[Ca(NH<sub>2</sub>OH)(H<sub>2</sub>O)<sub>7</sub>]2+ in water, square antiprismatic, singlet, ligand bound by 1 O on N, protonated at amine N; ligand, in any protonation state: hydroxylamine | B3LYP-D4/C-PCM with no outer waters | bond length from Ca to the ligand's O on N 2.425 Å | shortest Ca–O(water) distance 2.442 Å | maximum Ca–O(water) bond length 2.587 Å
gaseous HfEt(NMe2)⁻, anion of: (dimethylamido)(ethyl)hafnium | ωB97M-V//ωB97X-D3(BJ) (remark: more diffuse functions might bind the anion more) | ground-state multiplicity 2
isolated slab with 6 metal-atom layers built from bulk P42/nmc Hf<sub>0.5</sub>Zr<sub>0.5</sub>O<sub>2</sub> in the (001) orientation, indexing cell: 3.6 × 3.6 × 5.2 Å, cation order: alternating Hf/Zr planes, surface cell: 2×1, adsorbates: none | r2SCAN+rVV10 (remark: this method missed its lab check; it may have no barrier to the lower form; only metastable) | cation interlayer relaxation Δd_1,2 vs. bulk (counted from the surface inward, top and bottom averaged) 1.8 % | cation interlayer relaxation Δd_2,3 vs. bulk (counted from the surface inward, top and bottom averaged) 0.9 % | cation interlayer relaxation Δd_3,4 vs. bulk (counted from the surface inward, top and bottom averaged) 0.5 %
amorphous HfO<sub>2</sub> with 6.7 OH/nm², reaction Hf(NMe2)4 → HfC8H24N4(H)* (in which the surface's O-H bond parts, with what it took from the surface in brackets; Hf(NMe2)4 = tetrakis(dimethylamido)hafnium) at a full inhibitor layer of (diethylamino)trimethylsilane (bound by SiMe3(NEt2) + H* → SiC3H9* + C4H11N; 2.5 per nm²), in-plane cell area 1.19 nm² | optB88-vdW//r2SCAN+rVV10 (remark: not checked against measurements; a product has no bond to the surface, and might desorb; one patch of a glass that a learned potential made) | reaction energy to the adsorbed products, relative to the separated reactants -1.08 eV
bare Mo(110) surface, Hf atom (bonded to 4 Br, and to 4 Mo of the surface) of intact adsorbed HfBr4, adsorbate coverage of 0.89 per nm² | PBEsol ΔSCF on r2SCAN+rVV10 geometries (remark: not checked against measurements; partly dissociated, with a bond stretched by over 18%; less sure for a transition metal in a compound) | E<sub>B</sub>(Hf 4f7/2) + Φ(adsorbate-free surface) − E<sub>B</sub>(Hf 4f7/2 of Hf bonded to 4 Br in gas-phase HfBr<sub>4</sub>) -3.65 eV
OH-terminated SiO<sub>2</sub>(101) (α-cristobalite, single silanols, 4.9 OH nm⁻²), etch step (*O)3SiF + HCOOH(g) → (*O)2SiF(OCHO) + *OH (HCOOH breaking the Si-O back bond), A<sub>cell</sub> = 1.63 nm² | transition-state theory on HSE06-D3(BJ)//r2SCAN+rVV10 with a ωB97M-V cluster correction (remark: r2SCAN+rVV10 missed its lab check on barriers) | log10(r/s⁻¹) for barrier crossing per vacant site from the gas at 1 Torr and 25 °C -11.7 | log10(r/s⁻¹) for barrier crossing per vacant site from the gas at 1 Torr and 250 °C -6.1 | log10(r/s⁻¹) for barrier crossing per vacant site from the gas at 1 Torr and 600 °C -3.0 | log10 k (k in s⁻¹, reaction from the adsorbed state, 25 °C) -10.8 | log10 k (k in s⁻¹, reaction from the adsorbed state, 250 °C) -0.8 | log10 k (k in s⁻¹, reaction from the adsorbed state, 600 °C) 4.5
molybdenum mononitride (MoN) in Pnma, H<sub>i</sub> migration, at the highest saddle for diffusion along [010], H next to 1 N, host N displaced off the lattice sites | r2SCAN (remark: rough, from a coarse k-mesh) | V<sub>rel</sub> 5.5 Å³
amorphous Al2SiO5, one H2O molecule, at one cell's lowest site, centred 2.23 Å from the nearest atom of the undisturbed glass, closest contact H to O 1.61 Å | r2SCAN+rVV10 (remark: not checked against measurements; a learned potential made the glass; bonds of the glass change; for the intact gas, which may also react with the glass) | energy of solution from the gas phase (negative if energetically favourable) -1.72 eV | zero-point energy correction to the solution energy 0.12 eV
B-tantalum(V) oxide, molybdenum in an interstitial position | r2SCAN with HSE06 band edges (remark: a lower state may be missing; less sure for a partly filled d or f shell; the host's gap is unsure) | (+1/0) thermodynamic transition level above the valence band edge 3.63 eV | (+1/0) thermodynamic transition level below the conduction band edge 1.11 eV
tetragonal (P42/nmc) Hf0.5Zr0.5O2 with La on 6.25% of the cation sites and Ta on 6.25% of the cation sites, clamped to the polar phase's (001) plane at 0% biaxial strain, in its own lowest orientation, one quasi-random Hf14Zr14La2Ta2O64 cell | r2SCAN (remark: not checked against measurements; the tetragonal cell is distorted, and is tetragonal only on average; the atoms moved further after the cell was relaxed, which leaves some stress) | average ion-clamped dielectric constant ε<sub>∞</sub> 4.86
YPd2Si2 in I4/mmm, r2SCAN structure | r2SCAN + spin-orbit coupling + Boltzmann transport with a constant mean free path (remark: the same calculation in r2SCAN missed its lab check) | Hall carrier density at 295 K from the absolute value of the average Hall coefficient 12.0 ×10²² cm⁻³ | Hall-effect mobility at 295 K per nm of carrier mean free path 0.458 cm²/(V s)
gas-phase ion-pair formation e⁻ + GeH2(OH) → GeH2⁺ (as loosely held pieces) + OH⁻ + e⁻ | r2SCAN-D4//ωB97X-D3(BJ) (remark: not checked against measurements) | thermodynamic threshold energy at 0 K 10.58 eV
FeSi-type ruthenium monosilicide in P2<sub>1</sub>3, iron in an interstitial position | r2SCAN with HSE06 band edges (remark: a lower state may be missing; a further charge may be stable; this method missed its lab check) | most positive stable charge state 2 e
hydroxylated anatase TiO2(001), with 4.7 terminal OH per nm², C atom (in C9H21O3Ti; bonded to H, O and 2 C; one of 3 alike) of the adsorbed product of the step O-H* + Ti(OiPr)4 → O-Ti(OiPr)3* + iPrOH, coverage 0.78 per nm² | r2SCAN ΔSCF on r2SCAN+rVV10 geometries (remark: its lab check passed, but had no case like this; the real surface's full reconstruction is left out; the product may have lower forms) | binding energy E<sub>b</sub> of the carbon 1s level with respect to the vacuum level of the surface without adsorbates (calibrated to one measured line) 291.31 eV
[Hf(C<sub>6</sub>H<sub>5</sub>O<sub>2</sub>)(OH)(H<sub>2</sub>O)<sub>5</sub>]2+ in water, dodecahedral, singlet, ligand bound by 1 phenolic O and 1 phenolic OH, protonated at coordinated phenolic O; ligand, in any protonation state: catecholate | ωB97M-V/SMD//B3LYP-D4 with 12 explicit outer waters | summed IAO partial charge of the outer waters 0.64 e
transition state for protolytic elimination of HF from TaF<sub>5</sub> + HN(CH<sub>3</sub>)<sub>2</sub> to form Ta(N(CH<sub>3</sub>)<sub>2</sub>)F<sub>4</sub> in the gas phase, via the spin-singlet route | ωB97X-D3(BJ) | d(Ta–F) of the breaking bond 2.43 Å | bond order (Mayer) of the Ta–F bond undergoing cleavage 0.20 | d(H–N) of the breaking bond 2.67 Å | bond order (Mayer) of the H–N bond undergoing cleavage 0.00 | bond-forming Ta···N distance 1.99 Å | Mayer bond order between the bond-forming Ta and N atoms 1.16
elementary step CH<sub>2</sub>CH* → C<sub>2</sub>H<sub>2</sub>* + H* at the Hf/N-terminated (100) surface of HfN | RPBE//rev-vdW-DF2 (remark: not checked against measurements; the program warned about an electronic state) | energy of reaction with all species adsorbed separately 0.15 eV
ionizing collision of an electron with a free TiClBr<sub>3</sub> molecule producing TiClBr<sub>2</sub> + Br⁺ + 2e | B2GP-PLYP-D3(BJ)//ωB97X-D3(BJ) (remark: not checked against measurements) | thermodynamic threshold energy at 0 K 15.17 eV
*C<sub>2</sub>H<sub>5</sub> → *CH<sub>3</sub> + *CH<sub>2</sub> on β-Mo<sub>2</sub>N(001) (Mo/N-terminated) | RPBE//rev-vdW-DF2 (remark: not checked against measurements) | energy of reaction with all species adsorbed separately 0.15 eV
clean silicon (001) 2×1 surface with one gallium atom just beneath the site, reaction Si2H6(g) → Si2H5* + H* (dissociative adsorption) at the two atoms of one dimer (bare Si and bare Si), in-plane supercell area 2.36 nm² | RPBE//r2SCAN+rVV10 (remark: r2SCAN+rVV10 missed its lab check on barriers) | ΔE‡ (from the adsorbed state) 0.16 eV | apparent barrier referenced to separated reactants 0.29 eV | reverse barrier height E<sub>b</sub>,rev 1.85 eV | energetic span of the reaction path (largest rise from any state to a later one) 0.29 eV
pristine Cu(111), reaction [C2H3O2]* + HfI4 → I* + [C2H3O2]HfI3* at a full inhibitor layer of acetic acid (bound by AcOH → C2H3O2* + ½ H2; 6.7 per nm²), less one molecule per cell,, cell footprint 1.48 nm², gas pressure set to 10 Pa | transition-state theory on optB88-vdW//r2SCAN+rVV10 (remark: not checked against measurements; from a constrained structure, not a true saddle; the top may be a constrained point on the way into the layer; with estimated vibrations) | log k (base 10, k in s⁻¹) for the surface reaction from the adsorbed state at 250 °C 5.4
pristine W(110) surface, reaction B2H6 → H* + B2H5* (dissociative adsorption), in-plane supercell area 1.13 nm² | RPBE//r2SCAN+rVV10 (remark: not checked against measurements; other bonds change too) | reaction energy relative to the separated reactants -1.35 eV
an isolated pair of neutral Ca and Mn atoms, lowest electronic state found, the interaction energy over the bare nuclei's repulsion | scalar-relativistic r2SCAN (remark: not checked against measurements) | V(r)/[Z₁Z₂e²/(4πε₀r)] at a separation of 1.8 Å 0.000481 | V(r)/[Z₁Z₂e²/(4πε₀r)] at a separation of 2 Å 0.000282 | V(r)/[Z₁Z₂e²/(4πε₀r)] at a separation of 2.2 Å 0.000176 | V(r)/[Z₁Z₂e²/(4πε₀r)] at a separation of 2.4 Å 8.71e-05 | V(r)/[Z₁Z₂e²/(4πε₀r)] at a separation of 2.6 Å -3.89e-05 | V(r)/[Z₁Z₂e²/(4πε₀r)] at a separation of 2.8 Å -0.000102
Cl at the asymmetric 61.9° grain boundary (1 -5 5)/(-7 -1 1) (Σ17) in fluorite CoSi2, lowest-energy configuration found, 3.96 solute atoms/nm² | PBEsol (remark: not checked against measurements; the solute changed the boundary's structure; a lower structure may exist) | mean energy of segregation per solute atom from its most stable position in bulk CoSi<sub>2</sub> (negative if exothermic) -4.35 eV
aluminum on gallium's site with extra fluorine near the interface of amorphous SiO<sub>2</sub> on amorphous InGaZnO<sub>4</sub>, model 2, 2.3 Å into the a-InGaZnO<sub>4</sub> from interface 1 | HSE06 (remark: one site in one model; the passivant doesn't stay bonded at the defect) | total spin moment in charge state -1 0.00 Bohr magnetons
clean Si0.25Ge0.75(001)-2×1, band of the antisymmetric Si-Cl stretch of Cl bonded to Si (one mode per cell) at the reacting site after the step SiH2Cl2(g) → SiHCl2* + H* (at the two atoms of one dimer (bare Si and bare Si)), 2.5 nm² per periodic cell | rev-vdW-DF2 (remark: the product may have lower forms) | harmonic vibrational frequency 532 cm-1
amorphous In-Zn mixed oxide with a molar In-to-Zn ratio of 1:5, In atom (bonded to 5 O; 2.97 Å from the defect) at interstitial H (charge -1; as H on metal; nearest metals Zn at 1.7 Å, Zn at 1.7 Å, In at 2.7 Å, In at 3.0 Å and Zn at 3.0 Å) | r2SCAN (remark: not checked against measurements; a learned potential made the glass; usually not the lowest form at this charge; without the cell's charged background, about 0.2 eV higher per unit of positive charge; with the core hole its sign may differ) | initial-state In 1s binding energy relative to the average for indium in the defect-free film 0.17 eV | initial-state ΔBE(In 1s) vs. the same atom without the defect 0.04 eV
substrate-free ZrO<sub>2</sub> film with a thickness of 8 cation layers, cut parallel to the (100) plane of the polar Pca21 crystal, bulk P along [001], 2 surface oxygen per face per 26 Å² cell replaced, each by 2 fluorine atoms | one-shot HSE06 on r2SCAN+rVV10 orbitals and geometries (remark: not checked against measurements; the k-mesh can miss a band edge) | E<sub>vac</sub> − E<sub>VBM</sub> averaged over both surfaces 10.20 eV | mean of the top- and bottom-surface EAs 4.49 eV | calculated band-gap energy (counting any surface states) 5.71 eV
amorphous phase of In-Ga-Zn-O with 5:1:6 cation stoichiometry, O atom (bonded to 1 In and 3 Zn; 3.33 Å from the defect) at an O vacancy (charge 0; the missing O was bonded to 2 In, 1 Ga and 1 Zn; nearest metals Ga at 1.6 Å, In at 1.8 Å, Zn at 2.3 Å, In at 2.7 Å and In at 3.5 Å) | HSE06 on r2SCAN geometries (remark: such values missed their lab check; a learned potential made the glass) | electric quadrupole coupling constant C_Q of the O-17 nucleus 2.41 MHz
Nb<sub>5</sub>Si<sub>3</sub>B in P6<sub>3</sub>/mcm, cell and coordinates from the r²SCAN meta-GGA | HSE06 + Boltzmann transport with a constant mean free path (remark: not checked against measurements) | three-axis average of the transverse orbital MR at a field-mean free path product of 100 T nm 4.6 % | three-axis average of the transverse orbital MR at a field-mean free path product of 1000 T nm 88 % | orbital Δρ/ρ (B ∥ I, three-axis average, Bℓ = 100 T nm) 2.4 % | orbital Δρ/ρ (B ∥ I, three-axis average, Bℓ = 1000 T nm) 30 %
C-type scandium(III) oxide, hydrogen–vacancy defect pair (H<sub>i</sub>–Va<sub>Sc</sub>), lowest formation energy configuration for each q | r2SCAN (remark: not checked against measurements) | defect relaxation volume for q = 0 4.3 Å³ | minimum dE_f/dε over defect orientations for biaxial tensile strain in the (001) plane, charge state 0 -101 meV/% | maximum dE_f/dε over defect orientations for biaxial tensile strain in the (001) plane, charge state 0 17 meV/% | strain derivative of the defect formation energy for uniaxial stress along [110] (tensile strain positive), charge state 0, minimum over defect orientations -70 meV/% | rate of change of the formation energy with uniaxial-stress tensile strain along [110], q = 0, highest value over orientations 68 meV/%
Br + Lu system (two neutral atoms in free space), lowest electronic state found, relative to the separated-atom limit | scalar-relativistic MP2 (remark: not checked against measurements; less sure, as one determinant describes the pair poorly) | interaction energy ΔE<sub>int</sub> at 1.1 Å 128.1 eV | interaction energy ΔE<sub>int</sub> at 1.2 Å 83.87 eV